Simulation summary

[PBEsol] Cu2HgSiSe2Te2 (#42): N(E) within ~0.2 eV of E_F = 0.059 states/eV per atom, G_H = 22.98 GPa, VRH Young's modulus = 61.27 GPa, Poisson's ratio from the Hill-averaged bulk and shear moduli = 0.333, longitudinal wave velocity of the polycrystalline aggregate = 3.765 km s⁻¹, polycrystalline shear wave velocity = 1.884 km s⁻¹
[r²SCAN+rVV10] WCuAl (#69): N(E) within ~0.2 eV of E_F = 0.401 states/eV per atom
[WC] ScZrRuRh (F-43m): N(E) within ~0.2 eV of E_F = 0.376 states/eV per atom, mean Fermi velocity ⟨v_F⟩ = 3.954 10⁵ m/s
[AM05] Au2Sb (#225): N(E) within ~0.2 eV of E_F = 0.334 states/eV per atom, mean Fermi velocity ⟨v_F⟩ = 8.529 10⁵ m/s
[MS-PBEl] TaVPt6 (Cmmm): N(E) within ~0.2 eV of E_F = 0.583 states/eV per atom, electron spin polarization in an energy window around E_F = 23.85 %, maximum spin magnetic moment on a single atom = 1.299 Bohr magnetons
[PBEsol] La2CoRh2Ni (#12), -0.8% uniaxial strain along [010]: N(E) within ~0.2 eV of E_F = 0.771 states/eV per atom, elastic strain energy = 0.420 meV/atom, longitudinal stress in uniaxial tension (+) or compression (−) = -1.087 GPa
[r²SCAN+SOC] RuPt (#59): N(E) within ~0.2 eV of E_F = 0.970 states/eV per atom, mean Fermi velocity ⟨v_F⟩ = 4.327 10⁵ m/s
[HSE06] TiSn2 (I4/mmm): N(E) within ~0.2 eV of E_F = 0.829 states/eV per atom, mean Fermi velocity ⟨v_F⟩ = 5.016 10⁵ m/s